Computed values

a free-standing (110) film of 2 cation layers cut from tetragonal (P42/nmc) HfO2, indexed on a 3.6 × 3.6 × 5.2 Å cell, in-plane lattice relaxed, with areas as cut, bare, held to its symmetry | r²SCAN+rVV10 (remark: not checked against measurements; the film left that phase as it relaxed, and what it became depends on the search) | avg. cation Bader charge, cation layer no. 1 from surface, avg. of both faces 2.59 e
free-standing (101) slab of tetragonal (P42/nmc) ZrO₂ with 5 cation layers, HCl adsorbed on both surfaces at 3 per 45 Å² each, indexed to lattice parameters 3.6, 3.6 and 5.2 Å | r²SCAN+rVV10 (remark: not checked against measurements) | avg. cation Bader charge, cation layer no. 1 from surface, avg. of both faces 2.64 e | avg. cation Bader charge, cation layer no. 2 from surface, avg. of both faces 2.68 e | avg. cation Bader charge, cation layer no. 3 from surface, avg. of both faces 2.68 e
Pca2_1 Hf₀.₅Zr₀.₅O₂ (001) slab in vacuum (6 cation layers), in-plane cell relaxed, areas from the as-cut cell, no adsorbates, polar axis along [001], Hf and Zr on alternating planes, faces identified by the as-cut polarization | r²SCAN+rVV10 (remark: not checked against measurements; the film left that phase as it relaxed, and what it became depends on the search) | average Bader charge per cation in cation layer 1 from the P+ surface 2.61 e | average Bader charge per cation in cation layer 2 from the P+ surface 2.64 e | average Bader charge per cation in cation layer 3 from the P+ surface 2.65 e | average Bader charge per cation in cation layer 4 from the P+ surface 2.65 e | average Bader charge per cation in cation layer 5 from the P+ surface 2.64 e | average Bader charge per cation in cation layer 6 from the P+ surface 2.61 e